cleavage of Si-O in Si(CF3)(OH)2-OSiH3 by H3PO4 in water, Si(CF3)(OH)2-OSiH3 being a cluster model of either a low-k film or a silane monolayer, plus 3 explicit H2O, etchant conc. 1 M, proceeding associatively
functional: LC-ωPBE-D3(BJ)/SMD//B3LYP-D4
remark: this method missed its lab check; in ωB97M-V/SMD it lies below a neighboring minimum, so is no barrier from that side
Gibbs energy of the second transition state relative to the separated reactants (H transfer, 25 °C): 35.3 kJ/mol

Si-O bond breaking by HF(aq) in SiO2 modeled as a Si(OSiH3)2(OH)-OH cluster, plus 3 explicit H2O, etchant conc. 1 M, proceeding associatively
functional: ωB97M-V/C-PCM//B3LYP-D4
remark: this method missed its lab check
Gibbs energy of the second transition state relative to the separated reactants (3 H transfers, 25 °C): 57.6 kJ/mol
Gibbs energy of the third intermediate relative to the separated reactants (adduct, 25 °C): 24.0 kJ/mol

the aqueous cleavage of the Si-Sn bond of SiH2(OH)-SnH3 (a cluster model of SiGeSn) by F⁻, 3 further explicit waters, etchant at 1 mol/L, associative path
functional: LC-ωPBE-D3(BJ)/SMD//B3LYP-D4
remark: this method missed its lab check; no saddle was found, so a constrained structure stands in for it; in ωB97M-V/SMD it lies below a neighboring minimum, so is no barrier from that side
Gibbs energy of the second transition state relative to the separated reactants (Si-Sn breaks, 25 °C): 35.2 kJ/mol

wet-chemical Si-Ge bond oxidation in SiGe (Si(GeH3)2(OH)-GeH3 cluster) by aqueous H2O2 containing HCl, 3 more explicit waters, c(etchant) = 1 mol/L, etchant preassembled, oxidation in multiple steps
functional: LC-ωPBE-D3(BJ)/SMD//B3LYP-D4
remark: this method missed its lab check; a structure keeps a stray imaginary mode
Gibbs energy of the second transition state relative to the separated reactants (Si-O forms, Ge-O forms, Si-Ge breaks and O-O breaks, 25 °C): 122.8 kJ/mol

the aqueous oxidation of the Ge-Ge bond of Ge(GeH3)(OH)F-GeH3 (a cluster model of germanium) by HO2⁻, 3 further explicit waters, etchant at 1 mol/L, multistep oxidation
functional: ωB97M-V/C-PCM//B3LYP-D4
remark: this method missed its lab check; probably too high, as this functional overestimates saddles with a long O-O bond
Gibbs energy of the second transition state relative to the separated reactants (Ge-O forms, Ge-Ge breaks and O-O breaks, 25 °C): 48.4 kJ/mol

aqueous oxidation of the Si-Si bond of Si(OH)3-SiH2PH2 (a cluster model of phosphorus-doped silicon) by peracetic acid, stepwise oxidative pathway, 1 M etchant, 3 added explicit waters
functional: ωB97M-V/C-PCM//B3LYP-D4
remark: this method missed its lab check; in ωB97M-V/SMD it lies below a neighboring minimum, so is no barrier from that side
Gibbs energy of the second transition state relative to the separated reactants (H transfer, 25 °C): 58.3 kJ/mol

neutral aqueous hydrolysis of GeH2(SiH3)–SiH3 (a cluster mimicking SiGe) at the Ge–Si bond, neat H₂O, direct path not via an adduct, 4 added explicit H₂O
functional: ωB97M-V/C-PCM//B3LYP-D4
remark: this method missed its lab check; in ωB97M-V/SMD it lies below a neighboring minimum, so is no barrier from that side
Gibbs energy of the second transition state relative to the separated reactants (Ge-O breaks and H transfer, 25 °C): 181.7 kJ/mol

the aqueous oxidation of the Si-Si bond of Si(OH)-Si at a corner of a ten-atom cage cut from silicon and capped with H, as on a (111) face (a cluster model of silicon) by H2O2 with NH3, 3 further explicit waters, etchant at 1 mol/L, its parts already together, multistep oxidation
functional: PBE0-D3(BJ)/SMD//B3LYP-D4
remark: this method missed its lab check; no saddle was found, so a constrained structure stands in for it; in ωB97M-V/SMD it lies below a neighboring minimum, so is no barrier from that side
Gibbs energy of the second transition state relative to the separated reactants (Si-Si breaks, 25 °C): 61.1 kJ/mol

H2O2(aq) oxidation of the Si–C bond of the SiC or SiCO cluster model Si(OH)2F–CH2SiH3, stepwise oxidative pathway, 1 M etchant, 3 added explicit waters
functional: ωB97M-V/C-PCM//B3LYP-D4
remark: this method missed its lab check; probably too high, as this functional overestimates saddles with a long O-O bond
Gibbs energy of the second transition state relative to the separated reactants (C-O forms, Si-C breaks, O-O breaks and H transfer, 25 °C): 144.1 kJ/mol

HF2⁻(aq) with NH4⁺(aq) cleaving the Si-Si bond of SiH-Si at a corner of a ten-atom silicon cluster capped with H modelling a (111) surface, extra explicit H2O: 3, etchant: 1 mol/L, preassociated, mechanism: associative
functional: LC-ωPBE-D3(BJ)/SMD//B3LYP-D4
remark: this method missed its lab check; no saddle was found, so a constrained structure stands in for it
Gibbs energy of the second transition state relative to the separated reactants (Si-Si breaks, 25 °C): 140.8 kJ/mol

cleavage of the Si–Si bond in the Si cluster model SiHF2-SiH3 by aqueous NH2O⁻, plus 3 explicit H2O, etchant conc. 1 M, proceeding associatively
functional: PBE0-D3(BJ)/SMD//B3LYP-D4
remark: this method missed its lab check; in ωB97M-V/SMD it lies below a neighboring minimum, so is no barrier from that side
Gibbs energy of the second transition state relative to the separated reactants (Si-O forms, 25 °C): -8.3 kJ/mol
Gibbs energy of the third transition state relative to the separated reactants (H transfer, 25 °C): -12.1 kJ/mol

oxidation of the Si-H bond of SiH(NH2)2-H (H-rich nitride or polysilazane cluster model) by H2O2(aq), stepwise oxidative pathway, 1 M etchant, 3 added explicit waters
functional: ωB97M-V/SMD//B3LYP-D4
remark: this method missed its lab check; in ωB97M-V/SMD it lies below a neighboring minimum, so is no barrier from that side
Gibbs energy of the second transition state relative to the separated reactants (2 H transfers, 25 °C): 47.2 kJ/mol

aqueous cleavage of the Si-Si bond of SiH3-SiH3 (a cluster model of silicon) by F⁻, plus 6 explicit H2O, etchant conc. 1 M, proceeding associatively
functional: ωB97M-V/C-PCM//B3LYP-D4
remark: this method missed its lab check; no saddle was found, so a constrained structure stands in for it
Gibbs energy of the second transition state relative to the separated reactants (Si-Si breaks, 25 °C): 82.4 kJ/mol
Gibbs energy of the third transition state relative to the separated reactants (Si-O forms, 25 °C): 78.7 kJ/mol

breaking of the Ge-O bond in a cluster model of SiGe, Ge(SiH3)3-OH, on reaction with HF2⁻ in the aqueous phase, plus 3 explicit H2O, etchant conc. 1 M, proceeding associatively
functional: ωB97M-V/SMD//B3LYP-D4
remark: this method missed its lab check; no saddle was found, so a constrained structure stands in for it
Gibbs energy of the second transition state relative to the separated reactants (Ge-O breaks, 25 °C): 29.0 kJ/mol

aqueous Si–H oxidation of SiH2(OH)-H with peracetic acid as the oxidant, stepwise oxidative pathway, 1 M etchant, 3 added explicit waters
functional: r2SCAN-D4/SMD//B3LYP-D4
remark: this method missed its lab check; in ωB97M-V/SMD it lies below a neighboring minimum, so is no barrier from that side
Gibbs energy of the second transition state relative to the separated reactants (2 H transfers, 25 °C): 48.5 kJ/mol

Ti–O bond cleavage by F⁻ in the titanium silicate cluster model TiF3-OSi(OH)3 in aqueous solution, explicit solvation by 3 further H2O, 1 mol dm⁻³ etchant, mechanism in which the metal first coordinates the new ligand
functional: r2SCAN-D4/SMD//B3LYP-D4
remark: this method missed its lab check; the vibrations don't confirm a saddle; includes the metal's uptake of water; the metal may hold too few waters; forms with a further bridge, which can be much lower, were left out
Gibbs energy of the second transition state relative to the separated reactants (Ti-O breaks, 25 °C): -49.0 kJ/mol

the aqueous cleavage of the Zn-O bond of Zn(OH)(H2O)2-OZn(OH)(H2O)2 (a cluster model of an oxide of In, Ga, Zn or Sn, such as IGZO or ITO) by HCl, 3 further explicit waters, etchant at 1 mol/L, its parts already together, a path on which the metal first binds the new group
functional: ωB97M-V/SMD//B3LYP-D4
remark: this method missed its lab check; includes the metal's uptake of water; the metal may hold too few waters; forms with a further bridge, which can be much lower, were left out
Gibbs energy of the second transition state relative to the separated reactants (Zn-O breaks, 25 °C): -52.6 kJ/mol

aqueous cleavage of the Ge-O bond of GeH2(GeH3)-OH (a cluster model of germanium) by F⁻, plus 3 explicit H2O, etchant conc. 1 M, proceeding associatively
functional: PBE0-D3(BJ)/SMD//B3LYP-D4
remark: this method missed its lab check; no saddle was found, so a constrained structure stands in for it; in ωB97M-V/SMD it lies below a neighboring minimum, so is no barrier from that side
Gibbs energy of the second transition state relative to the separated reactants (Ge-O breaks, 25 °C): 79.9 kJ/mol

the aqueous cleavage of the Si-N bond of SiF3-NHSiH3 (a cluster model of silicon nitride) by HF, no further explicit waters, etchant at 1 mol/L, associative path
functional: ωB97M-V/C-PCM//B3LYP-D4
remark: this method missed its lab check; no saddle was found, so a constrained structure stands in for it
Gibbs energy of the second transition state relative to the separated reactants (Si-N breaks, 25 °C): -15.8 kJ/mol

aqueous-phase oxidation of Zn(OH)(H2O)2-SeH (a model cluster for ZnSe) with H2O2 at the Zn-Se bond, stepwise oxidative pathway, 1 M etchant, 3 added explicit waters
functional: ωB97M-V/C-PCM//B3LYP-D4
remark: this method missed its lab check; probably too high, as this functional overestimates saddles with a long O-O bond; includes the metal's uptake of water; the metal may hold too few waters
Gibbs energy of the second transition state relative to the separated reactants (Se-O forms, Zn-Se breaks, O-O breaks and H transfer, 25 °C): 101.9 kJ/mol